First-principles data

compound	space group	system	theory	remark	result
Re2Al	I4/mmm	antisite disorder, long-range order parameter 0.74, where 1 is ordered and 0 random	GGA-PBEsol	a cell changed shape, which a film might not allow	density 15.5 g/cm³; volume change from the perfect crystal with as many sites (uncertain by 0.5 points or more) 0.9 %
P42/nmc tetragonal ZrO2, Y on 12.5% of cation sites, compensating O vacancies on 3.12% of O sites	-	epitaxially strained to the (111) plane of the polar phase at 0% biaxial strain, in its own lowest-energy orientation, single Zr28Y4O62 SQS	r2SCAN+rVV10	the tetragonal cell is distorted, and is tetragonal only on average	density 5.928 g/cm³; effective polar phonon frequency 252 cm-1
amorphous TaN	-	-	r²SCAN	not checked against measurements; a learned potential made the glass	density 13.41 g/cm³; rough bulk modulus 250 GPa
tetragonal (P42/nmc) Hf0.5Zr0.5O2 with Al on 6.25% of the cation sites and compensating vacancies on 1.56% of the O sites	-	clamped to the polar phase's (001) plane at -3% biaxial strain, in its own lowest orientation, one quasi-random Hf15Zr15Al2O63 cell	r2SCAN+rVV10	the tetragonal cell is distorted, and is tetragonal only on average	density 8.161 g/cm³; effective polar phonon frequency 257 cm-1
polar orthorhombic (Pca21) ZrO2 with Ca on 3.12% of the cation sites and compensating vacancies on 1.56% of the O sites	-	(111) film, in-plane biaxial strain -2%, a single quasi-random Zr31CaO63 configuration	r2SCAN+rVV10	-	density 6.035 g/cm³; effective polar phonon frequency 311 cm-1
wurtzite Al0.83Sc0.17N doped with 4.17% Lu on the cation sites	-	σ = 0, single SQS configuration, Al38Sc8Lu2N48	r2SCAN+rVV10	-	density 3.729 g/cm³; effective polar phonon frequency (perpendicular to c) 631 cm-1; effective polar phonon frequency (along c) 541 cm-1
3.12 cat.% Al + 3.12 cat.% Ga co-doped tetragonal Hf0.5Zr0.5O2 (P42/nmc) with compensating O vacancies on 1.56% of O sites	-	σ = 0, single SQS configuration, Hf15Zr15AlGaO63	r2SCAN+rVV10	the tetragonal cell is distorted, and is tetragonal only on average; the atoms moved further after the cell was relaxed, which leaves some stress	density 8.070 g/cm³
polar orthorhombic (Pca21) HfO2 with Eu on 6.25% of the cation sites and compensating vacancies on 1.56% of the O sites	-	σ = 0, single SQS configuration, Hf30Eu2O63	r2SCAN+rVV10	-	density 10.299 g/cm³; effective polar phonon frequency 302 cm-1
CoSi2	Fm-3m	randomly placed interstitial O atoms, concentration of 12.1 per 100 host sites	GGA-PBEsol	-	density 4.86 g/cm³; volume change from the perfect crystal with as many sites (uncertain by 0.5 points or more) 10.1 %
Mo3Si	Pm-3n	randomly placed Mo vacancies, 6.2 defects per 100 lattice sites, i.e. 8% of the Mo sublattice	GGA-PBEsol	-	density 8.72 g/cm³; volume change from the perfect crystal with as many sites (uncertain by 0.5 points or more) -2.6 %
Ce-substituted HfO2 (monoclinic, P21/c) with a Ce cation fraction of 6.25%	-	epitaxially strained to the (001) plane of the polar phase at +3% biaxial strain, in its own lowest-energy orientation, single Hf30Ce2O64 SQS	r2SCAN+rVV10	-	density 9.769 g/cm³; effective polar phonon frequency 329 cm-1
Ti5Si3	P63/mcm	randomly placed Si vacancies, 6.2 defects per 100 lattice sites, i.e. 17% of the Si sublattice	GGA-PBEsol	-	density 4.38 g/cm³; volume change from the perfect crystal with as many sites (uncertain by 0.5 points or more) -2.7 %
Si-substituted Hf0.5Zr0.5O2 (monoclinic, P21/c) with a Si cation fraction of 6.25%	-	epitaxially strained to the (001) plane of the polar phase at 0% biaxial strain, in its own lowest-energy orientation, single Hf15Zr15Si2O64 SQS	r2SCAN+rVV10	the monoclinic phase is strongly distorted	density 7.843 g/cm³; effective polar phonon frequency 352 cm-1
tetragonal (P42/nmc) HfO2 with Sc on 3.12% of the cation sites and H on 1.56% of the anion sites	-	stress-free, one quasi-random Hf31ScO63H cell	r2SCAN+rVV10	-	density 10.394 g/cm³; effective polar phonon frequency 151 cm-1
layered La-doped Pca2₁ ZrO2, La on 6.25% of cation sites filling adjacent cation planes ⊥ b in turn, with compensating vacancies on 1.56% of O sites	-	Zr30La2O63 supercell, zero stress	r2SCAN+rVV10	-	density 6.041 g/cm³; effective polar phonon frequency 286 cm-1
Al/Ta co-substituted HfO2 (monoclinic, P21/c) with cation fractions of 6.25% and 6.25%, respectively	-	epitaxially strained to the (001) plane of the polar phase at -2% biaxial strain, in its own lowest-energy orientation, single Hf28Al2Ta2O64 SQS	r2SCAN+rVV10	-	density 10.150 g/cm³; effective polar phonon frequency 357 cm-1
tetragonal (P42/nmc) Hf0.75Zr0.25O2 with uncompensated O vacancies on 4.69% of the O sites	-	σ = 0, single SQS configuration, Hf24Zr8O61	r2SCAN+rVV10	-	density 9.447 g/cm³; effective polar phonon frequency 158 cm-1
polar orthorhombic (Pca21) HfO2 with In on 12.5% of the cation sites and compensating vacancies on 3.12% of the O sites	-	σ = 0, single SQS configuration, Hf28In4O62	r2SCAN+rVV10	-	density 10.010 g/cm³; effective polar phonon frequency 301 cm-1
polar orthorhombic (Pca21) HfO2 with Tm on 12.5% of the cation sites and compensating vacancies on 3.12% of the O sites	-	σ = 0, single SQS configuration, Hf28Tm4O62	r2SCAN+rVV10	-	density 10.254 g/cm³; effective polar phonon frequency 290 cm-1
P42/nmc tetragonal Hf0.5Zr0.5O2, Sr on 3.12% of cation sites, compensating O vacancies on 1.56% of O sites	-	epitaxially strained to the (001) plane of the polar phase at -2% biaxial strain, in its own lowest-energy orientation, single Zr16Hf15SrO63 SQS	r2SCAN+rVV10	-	density 8.169 g/cm³; effective polar phonon frequency 193 cm-1
Ce-substituted Hf0.5Zr0.5O2 (monoclinic, P21/c) with a Ce cation fraction of 6.25%	-	epitaxially strained to the (111) plane of the polar phase at +3% biaxial strain, in its own lowest-energy orientation, single Hf15Zr15Ce2O64 SQS	r2SCAN+rVV10	-	density 8.049 g/cm³; effective polar phonon frequency 326 cm-1
wurtzite Al0.75Sc0.25N doped with 16.7% In on the cation sites	-	σ = 0, single SQS configuration, Al28Sc12In8N48	r2SCAN+rVV10	-	density 4.155 g/cm³; effective polar phonon frequency (perpendicular to c) 586 cm-1; effective polar phonon frequency (along c) 501 cm-1
ZrO2:Gd,Ge (P21/c monoclinic), Gd on 12.5% and Ge on 6.25% of cation sites, compensating vacancies on 3.12% of O sites	-	σ = 0, single SQS configuration, Zr26Gd4Ge2O62	r2SCAN+rVV10	-	density 6.016 g/cm³; effective polar phonon frequency 333 cm-1
polar orthorhombic (space group No. 29) Hf0.5Zr0.5O2 with Sn on 6.25% of cation sites and uncompensated V_O on 1.56% of the O sublattice	-	σ = 0, single SQS configuration, Hf15Zr15Sn2O63	r2SCAN+rVV10	-	density 8.178 g/cm³; effective polar phonon frequency 304 cm-1